{"compound": "Cs6AgCl5", "space_group": "C2/m", "method": "r2SCAN with spin–orbit coupling", "valence spin splitting [meV]": 0.00, "valence spin splitting coefficient α [eV Å]": 0.00, "conduction spin splitting [meV]": 0.00, "conduction spin splitting coefficient α [eV Å]": 0.00}
{"compound": "alpha-BeCl2", "method": "r2SCAN with spin–orbit coupling", "valence spin splitting [meV]": 0.00, "valence spin splitting coefficient α [eV Å]": 0.00, "conduction spin splitting [meV]": 0.00, "conduction spin splitting coefficient α [eV Å]": 0.00}
{"compound": "Li2ZrBr6", "space_group": "P-31m", "method": "r2SCAN with spin–orbit coupling", "valence spin splitting [meV]": 0.00, "valence spin splitting coefficient α [eV Å]": 0.00, "conduction spin splitting [meV]": 0.00, "conduction spin splitting coefficient α [eV Å]": 0.00}
{"compound": "RbKMg2Bi2", "space_group": "P4mm", "method": "r2SCAN with spin–orbit coupling", "valence spin splitting [meV]": 0.00, "conduction spin splitting [meV]": 0.00}
{"compound": "rhombohedral Ca3SiO5", "method": "r2SCAN with spin–orbit coupling", "valence spin splitting [meV]": 0.00, "conduction spin splitting [meV]": 0.00}
{"compound": "Ag2MoI4O14", "space_group": "C2/c", "method": "r2SCAN with spin–orbit coupling", "valence spin splitting [meV]": 0.00, "valence spin splitting coefficient α [eV Å]": 0.00, "conduction spin splitting [meV]": 0.00, "conduction spin splitting coefficient α [eV Å]": 0.00}
{"compound": "RbTl2CaCl5", "space_group": "Immm", "method": "r2SCAN with spin–orbit coupling", "valence spin splitting [meV]": 0.00, "valence spin splitting coefficient α [eV Å]": 0.00, "conduction spin splitting [meV]": 0.00, "conduction spin splitting coefficient α [eV Å]": 0.00}
{"compound": "Na2PtRh2O6", "space_group": "C2/m", "method": "r2SCAN with spin–orbit coupling", "valence spin splitting [meV]": 0.00, "valence spin splitting coefficient α [eV Å]": 0.00, "conduction spin splitting [meV]": 0.00, "conduction spin splitting coefficient α [eV Å]": 0.00}
{"compound": "CsLiCl2F8", "space_group": "C2/m", "method": "r2SCAN with spin–orbit coupling", "valence spin splitting [meV]": 0.00, "valence spin splitting coefficient α [eV Å]": 0.00, "conduction spin splitting [meV]": 0.00, "conduction spin splitting coefficient α [eV Å]": 0.00}
{"compound": "C18H10F6", "space_group": "P-1", "method": "r2SCAN with spin–orbit coupling", "valence spin splitting [meV]": 0.00, "valence spin splitting coefficient α [eV Å]": 0.00, "conduction spin splitting [meV]": 0.00, "conduction spin splitting coefficient α [eV Å]": 0.00}
{"compound": "NbS4", "space_group": "C2/c", "method": "r2SCAN with spin–orbit coupling", "valence spin splitting [meV]": 0.00, "valence spin splitting coefficient α [eV Å]": 0.00, "conduction spin splitting [meV]": 0.00, "conduction spin splitting coefficient α [eV Å]": 0.00}
{"compound": "Hg4As2O7", "space_group": "Pnma", "method": "r2SCAN with spin–orbit coupling", "valence spin splitting [meV]": 0.00, "valence spin splitting coefficient α [eV Å]": 0.00, "conduction spin splitting [meV]": 0.00, "conduction spin splitting coefficient α [eV Å]": 0.00}